Calculated properties

a-Al2O3 (7.2 OH/nm²), surface Al atom (bonded to 4 O, and to F of the adsorbate; 1.1 Å below the adsorbate-free surface's top heavy atom) beside reacted HF (split into F (on Al) and H (on O)), coverage 0.90 × 10¹⁴ cm⁻²
functional: r2SCAN ΔSCF on r2SCAN+rVV10 geometries
remark: its lab check passed, but had no case like this; one small patch, and a learned potential made the glass; the surface is metastable, as it has a lower form; other products may be lower
aluminum 2p3/2 core-electron binding energy shift (ΔCEBE) from the same level in the substrate: 0.79 eV
Al 2p3/2 initial-state shift vs. the substrate line: 0.27 eV
final-state (screening) contribution to the Al 2p3/2 binding energy shift from the substrate line: 0.52 eV